{"formula": "monoclinic Au2CoPtSi4", "sg": "Pm, monoclinic", "xc": "PBEsol", "⟨d⟩ from the Au site to its 10 NNs [angstrom]": 2.736}